Calculated properties

Within DD-r²SCAN, N on O's site next to Sc on Zr's site in monoclinic ZrO2 [P21/c] (in its lowest form at each charge) (remark: the spin is unsure; not checked against measurements) is found to have a lowest of the three principal elastic dipole components, charge +2, Fermi level pinned to the VBM (positive = lattice dilation) of -4.9 eV, an intermediate principal component of the defect elastic dipole in charge state +2, Fermi energy at the valence-band maximum, positive for a defect that expands the host of -0.7 eV and an elastic dipole tensor, max. principal value (q = +2, E_F at VBM, > 0 for expansion) of 8.5 eV.